{"formula": "trigonal GaAuPdSb", "sg": "P3m1", "case": "on the lattice of PdAuSnSb", "xc": "GGA-PBE", "electronic DOS in a window of about ±0.2 eV centered on the Fermi energy [states/eV per atom]": 0.473, "⟨vF⟩ [10⁵ m/s]": 6.625}